Simulation summary

With DFT (PBEsol), we obtain for Sc2GeSiO7 (Cm, monoclinic) (remark: without LO-TO splitting) a highest zone-center phonon frequency of 1068 cm⁻¹. Calculations on GeS (germanium(II) sulfide) (P63mc, hexagonal) (at 2 GPa) with DFT (PBE) (remark: doubtful: it includes the strain energy of another functional's geometry) yield an enthalpy relative to the rocksalt structure of 163.8 meV/atom. With DFT (PBEsol), we obtain for Li4RhH4 (I4/m, tetragonal) a lattice constant a of 6.255 Å, a density of 2.808 g/cm³ and a mean distance to the nearest neighbour of 1.812 Å. In experiments on it, a = 6.338, c = 4.113 Å (tetragonal, single crystal, single-crystal X-ray diffraction) and the density is 2.707 g/cm³ (tetragonal, single crystal, single-crystal X-ray diffraction). Calculations on TiPtSiGe (Pmn21, orthorhombic) (+1% uniaxial strain along [100]) with r2SCAN meta-GGA (remark: doubtful: the average over energy may be far from the value at the Fermi level itself, and can even change the other way) yield a density of states within about 0.2 eV of the Fermi level of 0.355 states/eV per atom.